compound  symmetry  system  method  surface energy [J m⁻²]
Sr2Au3InGe4  P-4m2  (112) surface, ending in Au over Ge  r2SCAN  0.65